First-principles data

| Compound | Symmetry | System | Theory | Remark | Result |
|---|---|---|---|---|---|
| acetic acid-assisted hydrolysis of the Si-N bond of Si(NH₂)₃-N(SiH₃)₂ (a cluster model of silicon nitride) in aqueous solution | - | 3 further explicit waters, etchant at 1 mol/L, associative path | LC-ωPBE-D3(BJ)/SMD//B3LYP-D4 | this method missed its lab check | G(product complex) − G(separated reactants) at 25 °C -85.6 kJ/mol |
| wurtzite AlN | P63mc | Hf on Al's site next to a vacancy of N, net spin 1 μB at charge +3 and 0 μB at charge +2 | HSE | the pair isn't bound at some charges; such values missed their lab check | emission FWHM at 0 K for electron capture in charge state +3 0.48 eV |
| amorphous oxide of Ga and Zn in the atomic ratio 1:2 | - | O atom (bonded to 2 Ga and 1 Zn; 3.29 Å from the defect) at an O vacancy (charge +2; the missing O was bonded to 1 Ga and 2 Zn; nearest metals Zn at 1.8 Å, Ga at 1.9 Å, Zn at 2.2 Å, Ga at 3.1 Å and Zn at 3.4 Å) | r²SCAN | such values missed their lab check; a learned potential made the glass; includes a lasting rearrangement of the glass | C_Q(¹⁷O) 5.34 MHz; quadrupole asymmetry parameter η 0.59 |
| Ru(0001)-(2×2)-O (hcp hollow, 1/4 ML) | - | band of the symmetric Ru-O stretch of O bonded to Mo and two Ru (one mode per cell) at the reacting site after the step MoO2Cl2 → MoO2Cl* + Cl*, 1.0 nm² cell | rev-vdW-DF2 | the product may have lower forms | mean length of the bonds involved in the stretch 2.118 Å |
| Si(100)-2×1 with the dangling bond of every dimer atom saturated by one Cl | - | etch step ClF3(g) → ClF (near the surface, with no covalent bond to it) + F (held as an anion, near the surface but with no covalent bond to it) + F (on the site's own Si), with the surface's Si-Si parted (the first reaction of ClF3 near the Si-Si dimer bond of (*Si)2(*SiCl)SiCl), 1.18 nm² cell | r²SCAN+rVV10 | the path was followed in a higher electronic state | shift in the cell's outward dipole moment in the adsorbed-product state, referenced to the surface before the step -0.10 e Å |
| uncharged aqueous species [Cu(C₂H₃O₃)(H₂O)] | - | distorted T-shaped, singlet, ligand bound by 1 alcohol OH and 1 carboxyl O, protonated at coordinated alcohol O; ligand, in any protonation state: glycolate | B3LYP-D4/C-PCM with no outer waters | - | Cu-O(carboxy) bond length 1.911 Å; interatomic distance between Cu and the ligand's alcohol OH 2.402 Å; d(Cu–OH2) 1.941 Å |
| atomic H adsorbed on Mo(321) precovered with 6.3 I per nm² | - | 1.11 nm² cell | r²SCAN+rVV10//rev-vdW-DF2 | the same calculation in rev-vdW-DF2 missed its lab check on clean surfaces | ΔEf (vs. H₂(g)) -0.72 eV; change in adsorption energy relative to the clean surface (positive = weaker binding) 0.17 eV |
| Ti substituting for Ni at the (101) twin boundary in MnP-type NiSi | - | 0.99 solute atoms per nm² | r²SCAN | not checked against measurements; a lower structure may exist | segregation energy at the most favorable site relative to the corresponding bulk NiSi site, negative if segregating -1.37 eV |
| amorphous oxide of In and Zn in the atomic ratio 2:1 | - | O atom (bonded to 4 In; 2.81 Å from the defect) at interstitial H (charge -1; as a hydroxyl; nearest metals Zn at 2.4 Å, In at 2.6 Å, In at 2.7 Å, Zn at 2.8 Å and In at 2.9 Å) | LAK on r²SCAN geometries | such values missed their lab check; a learned potential made the glass; it may ionize in a larger cell; metals trap two of the electrons, and in HSE06 such forms are almost never as stable as charge +1; includes a lasting rearrangement of the glass | C_Q(¹⁷O) -0.65 MHz |
| Si2N2O | Cmc21 | B on Si's site next to P on Si's site, charge +1, spin 1/2, about C1 symmetry, nucleus: B with 1 O at 1.43 Å and 3 N at 1.54 to 1.66 Å, part of the defect, 1.66 Å from the atom with the most spin | r²SCAN on HSE06 geometries | not fully relaxed | boron-11 quadrupole coupling constant (QCC) -1.00 MHz; integrated spin magnetization in the atom's Voronoi volume -0.014 electrons |
| baddeleyite-type HfO₂ | - | Sc atom occupying a Hf lattice site complexed with a vacancy on the O sublattice, charge +2, spin 1/2, on the O site with 3 Hf at a mean 2.08 Å, about C1 symmetry, nucleus: Sc with 6 O at 2.04 to 2.17 Å, part of the defect, 2.17 Å from the atom with the most spin | r²SCAN on HSE06 geometries | transition-metal guests' couplings missed their lab check | isotropic ⁴⁵Sc hyperfine coupling constant A_iso -14.3 MHz; axial ⁴⁵Sc HFC parameter b (A∥ = A_iso + 2b) 1.50 MHz |
| gaseous Te(SiH3) | - | name: (silyl)tellurium | G0W0@ωB97X-D3(BJ)//ωB97X-D3(BJ) | not checked against measurements | electron binding energy of occupied level 7, numbered downward from the highest with degenerate levels taken together 17.2 eV; electron binding energy of occupied level 8, numbered downward from the highest with degenerate levels taken together 17.6 eV; electron binding energy of occupied level 9, numbered downward from the highest with degenerate levels taken together 19.4 eV; electron binding energy of occupied level 10, numbered downward from the highest with degenerate levels taken together 20.1 eV |
| bare GaSb(110) | - | etch step *Ga + *SbH2 + HF(g) → *Ga-F + SbH3(g) (HF turning SbH2 into SbH3; once the site has reacted with 2 HF), 1.58 nm² cell | r²SCAN+rVV10 | not checked against measurements; a better way to the gas may need less; a higher saddle may lie on the way; the reference surface relaxed to a lower form | highest overall barrier between any state and a later state, with the desorption step counted 1.61 eV |
| F_O in amorphous In-Zn oxide (In:Zn = 1:1) | - | - | DD-PBE0 | a learned potential made the glass; not checked against measurements; a lower hop is often missed; one hop doesn't show how mobile it is; the sites that gave a value needn't be typical | standard deviation over sites of the lowest single-hop barrier for F migration, charge +1 0.67 eV |
| ZrO₂:Ga,V (9.38 and 9.38 cat%, respectively) in the monoclinic P21/c phase | - | stress-free, one quasi-random Zr26Ga3V3O64 cell | DFT-LDA | - | mean static relative permittivity at constant strain 22.3; smallest principal component of the clamped static dielectric tensor 17.4; intermediate principal static dielectric constant at constant strain 23.7; ε_max^S (static, largest principal value) 25.8 |
| bare TiN(100) | - | surface Ti atom (bonded to 5 N, and to I of the adsorbate; 0.1 Å below the adsorbate-free surface's top heavy atom) beside intact adsorbed HI, coverage 0.86 per nm² | r²SCAN ΔSCF on r²SCAN+rVV10 geometries | its lab check passed, but had no case like this; its calibration, in a metal, may not carry over; at best metastable, as a reacted form is lower | Ti 2p3/2 core-level binding energy (CLBE, Fermi-level reference, aligned to one measured peak) 454.79 eV |
| yttrium aluminum garnet (Y₃Al₅O₁₂) | - | Cd atom occupying an Y lattice site | DD-RSH-CAM | - | dNN(Cd–O) at q = 0 2.26 Å; displacement of Cd from the lattice site in charge state 0 0.13 Å; dNN(Cd–O) at q = -1 2.33 Å; displacement of Cd from the lattice site in charge state -1 0.00 Å |
| beta-Ga2O3 | C2/m | Zn on Ga's site next to interstitial Li, charge +2, spin 1, on the Ga site with 4 O at a mean 1.84 Å, about Cs symmetry, nucleus: Li with 4 O at 1.87 to 1.97 Å, 1 Zn at 2.50 Å and 1 Ga at 2.51 Å, part of the defect, 1.89 Å from the atom with the most spin | HSE | - | ⁷Li principal hyperfine coupling constant of smallest magnitude -1.59 MHz; A(⁷Li) principal value (middle in magnitude) 3.92 MHz; ⁷Li A-tensor eigenvalue with the largest absolute value -4.21 MHz |
| amorphous InGaZnO₄ with a low mass density of 5.24 g cm⁻³ | - | O atom (neighbours Zn at 1.89 Å (which has 3 O), In at 2.11 Å (5 O), In at 2.17 Å (5 O); 2.7 Å from the defect) at an O vacancy (charge 0; the missing O was bonded to 2 Ga and 1 Zn; nearest metals Ga at 1.4 Å, Ga at 1.6 Å, Zn at 2.2 Å, Ga at 3.3 Å and In at 3.3 Å) | LAK with a full core hole on r²SCAN geometries | such values missed their lab check; a learned potential made the glass | defect-induced shift of the same atom's O K-edge onset 0.06 eV; shift in the center of gravity of the O K-edge absorption relative to the same atom without the defect -0.09 eV |
| hydroxylated anatase TiO₂(001) surface with a terminal OH density of 4.7 nm⁻² | - | reaction O-H* + Si2Cl6 → O-Si(SiCl3)Cl2* + HCl (first ligand exchange; SiCl3 = trichlorosilyl), 1.28 nm² cell | transition-state theory on HSE06-D3(BJ)//r²SCAN+rVV10 | r2SCAN+rVV10 missed its lab check on barriers; other bonds change too; the saddle may be that of another motion | log10(rate/s⁻¹) per free site from the gas at 1 Torr, 100 °C 2.5; log10(rate/s⁻¹) per free site from the gas at 1 Torr, 200 °C 1.9; log10(rate/s⁻¹) per free site from the gas at 1 Torr, 300 °C 1.5; log10(rate/s⁻¹) per free site from the gas at 1 Torr, 400 °C 1.3; log10 of the rate constant in s⁻¹ from an intermediate at 100 °C 5.4; log10 of the rate constant in s⁻¹ from an intermediate at 200 °C 7.0 |
| polar orthorhombic (Pca21) HfO₂ with Lu on 6.25% of the cation sites and compensating vacancies on 1.56% of the O sites | - | (001) film at +2% biaxial strain, one quasi-random Hf30Lu2O63 cell | r²SCAN+rVV10 | - | mean BEC of Lu 3.83 e; mean BEC of Hf 5.16 e; mean BEC of O -2.58 e |
| amorphous oxide of In and Ga in the atomic ratio 1:1 | - | In atom (neighbours O at 2.07, 2.13, 2.14, 2.18, 2.22 and 2.45 Å; nearest metal Ga at 2.99 Å), defect-free, quenched sample 7 | HSE06 ΔSCF on r²SCAN geometries | not checked against measurements; a learned potential made the glass | In 3d chemical shift in binding energy, referenced to the average of all In sites in the defect-free film -0.20 eV |
| monoclinic P21/c Hf₀.₅Zr₀.₅O₂ with 3.12% cation-site Be doping and 1.56% of O sites vacant for charge compensation | - | clamped to the polar phase's (001) plane at -2% biaxial strain, in its own lowest orientation, one quasi-random Zr16Hf15BeO63 cell | r²SCAN+rVV10 | not checked against measurements | relative energy with respect to the ferroelectric Pca2_1 film -34.2 meV per formula unit |
| gas-phase ligand transfer SiH₂(CH₃)N(CH₃)₂ + BH₃ → SiH₃N(CH₃)₂ + BH₂CH₃ | - | - | ωB97X-D3(BJ) | - | molar activation entropy from infinitely separated reactants along the singlet reaction path at 1 bar and 298 K -166.5 J/(mol K); change in zero-point energy on going from the free reactants to the singlet transition state 16.6 kJ/mol |